## ordered Sn0.25Ge0.75O2 (space group Immm)
r²SCAN results
lowest ω_opt(Γ) (< 0 if imaginary): 133.6 cm-1
orientation-averaged phonon thermal conductivity at 300 K: 22.73 W m-1 K-1
direction-averaged lattice contribution to the thermal conductivity at 300 K with every element isotopically pure: 23.59 W m-1 K-1

## ordered FeSn0.5Ge0.5 (space group P4/mmm)
DFT-LDA results
lowest ω_opt(Γ) (< 0 if imaginary): 83.80 cm-1

## CsKLi2ZrSe4 (space group P2)
GGA-PBEsol results
lowest ω_opt(Γ) (< 0 if imaginary): 23.41 cm-1
relative permittivity ε_r (electronic contribution, averaged over directions): 4.244
orientationally averaged refractive index in the long-wavelength limit: 2.060

## CrGaV2O8 (space group C2/m)
SevenNet-l3i5 (machine-learned potential) results
lowest ω_opt(Γ) (< 0 if imaginary): 141.7 cm-1

## InBN2 (space group P-4m2)
PET-MAD-S 1.6 (machine-learned potential) results
lowest ω_opt(Γ) (< 0 if imaginary): 244.2 cm-1
orientation-averaged phonon thermal conductivity at 300 K: 30.03 W m-1 K-1
lattice thermal conductivity perpendicular to the c axis at 300 K: 31.33 W m-1 K-1
κ_L,c(300 K): 27.44 W m-1 K-1
direction-averaged lattice contribution to the thermal conductivity at 300 K with every element isotopically pure: 30.22 W m-1 K-1

## Na2GeTeO6 (space group R-3), on the lattice of Na2TiTeO6
r²SCAN results
lowest ω_opt(Γ) (< 0 if imaginary): 85.69 cm-1

## CdGePAs (space group I212121)
GGA-PBEsol results
lowest ω_opt(Γ) (< 0 if imaginary): 48.94 cm-1

## Al4YSr (space group F-43m), +1% equibiaxial strain in (110)
GGA-PBEsol results
lowest ω_opt(Γ) (< 0 if imaginary): 135.1 cm-1